## CsMg6Ti11Cd3ZnB30 in Cm
r2SCAN results
computed band gap: 0.0 eV

## Rb2Pd3Se4 in Fmmm
r2SCAN results
formation energy: -0.8 eV per atom

## Fe2Pt in Cmmm
r2SCAN results
computed band gap: 0.0 eV

## Tl2BaCa6Sn2As2Se7 in P-3m1
r²SCAN+rVV10 results
density: 5.11 g/cm³
energy above competing phases: 58 meV/atom
cohesive energy: 4.22 eV/atom

## Ca4SiS2 in Cmcm
r2SCAN results
density: 2.27 g/cm³
energy above competing phases: 119 meV/atom
cohesive energy: 4.22 eV/atom

## Sc2ON in R-3m
r2SCAN results
density: 4.46 g/cm³
cohesive energy: 6.69 eV/atom
states at Fermi level: 0.271 per eV per atom

## Li2Mg22N7F25 in Amm2
r²SCAN+rVV10 results
shear modulus: 83 GPa
Young's modulus: 199 GPa

## Na2Sr5Ca4Sn3O4 (021) in Cmmm
r²SCAN+rVV10 results
work function: 2.4 eV

## lithium dichromate in Fdd2
r²SCAN+rVV10 results
density: 2.83 g/cm³
energy above competing phases: 12 meV/atom
cohesive energy: 4.78 eV/atom

## Pb2Be8AlTaO14 in Pmc2_1, neutral vacant O site, O-rich
r2SCAN results
formation energy: 6.8 eV

## Ta4BeSi3As4 in P-4m2
r2SCAN results
density: 9.78 g/cm³
energy above competing phases: 62 meV/atom
cohesive energy: 5.53 eV/atom
states at Fermi level: 0.27 per eV per atom

## lead tetrafluorostannate in P4/mmm
r2SCAN results
volume: 17 Å³ per atom

## La2Ni2In in Cmmm
PBEsol results
shear modulus: 25 GPa
Young's modulus: 67 GPa

## SrSnAs2 in R-3m
r²SCAN+rVV10 results
density: 5.65 g/cm³
energy above competing phases: 172 meV/atom
cohesive energy: 3.48 eV/atom
states at Fermi level: 0.19 per eV per atom

## Fe5Si3 in P63/mcm, (10-11) surface
r2SCAN results
surface energy: 2.0 J/m²

## Ca4GdO4N in I4/m
r2SCAN results
bulk modulus: 121 GPa

## MnTi3O6 in P1
r²SCAN+U results
volume: 11 Å³ per atom

## BiCdZnO2(PO4) in Pnma, (301) surface plane
PBEsol results
surface energy: 0.7 J/m²

## Zr3AsN3 in C2/m
r2SCAN results
computed band gap: 0.3 eV

## KSc2Hf2N5 in R-3m
r2SCAN results
density: 7.19 g/cm³
energy above competing phases: -3 meV/atom
cohesive energy: 6.40 eV/atom

## magnesium tellurite in P6_322
HSE06 results
computed band gap: 4.5 eV

## Sc2GeSe4 in Fd-3m
r²SCAN+rVV10 results
energy of the cheapest swap of two unlike atoms: 0.63 eV

## Pa2Ni8CuSi in Pmmm
r2SCAN results
formation energy: -0.5 eV per atom

## PtGeTe (201) in P2_13
r2SCAN results
surface energy: 1.0 J/m²

## gallium molybdate in P2_1/c
r²SCAN+U results
bulk modulus: 27 GPa

## YMg2Pd3 in Cmmm
r2SCAN results
volume: 18 Å³ per atom

## NiPd2Si3 (100) in P2_1/c
the study of adsorption in HSE06 (starting from r²SCAN's structures) results
adsorption energy of CO by HSE06: -0.43 eV

## La16CuAu23Al7I in P1
r2SCAN results
formation energy: -0.9 eV per atom

## CrTiO5 in Pnma
r2SCAN results
density: 3.14 g/cm³
energy above competing phases: 29 meV/atom
cohesive energy: 5.55 eV/atom

## Tb3Au3Sb4 in I-43d
HSE06 results
remark: 4f levels left out
computed least direct gap: 1.12 eV
computed band gap with spin-orbit coupling: 0.86 eV

## BeGaB3O7 in Pnna
r2SCAN results
hole self-trapping energy: 0.47 eV
depth of the self-trapped hole's level: 1.76 eV

## Ag20Bi2RhHfF32 in I-42m
a learned potential, on a structure that the potential relaxed and DFT didn't results
volume by a learned potential, on a structure that it relaxed and DFT didn't: 14.32 Å³ per atom
formation energy by a learned potential, on a structure that it relaxed and DFT didn't: -1.482 eV per atom
energy above rivals by a learned potential, on a structure that it relaxed and DFT didn't: 63 meV per atom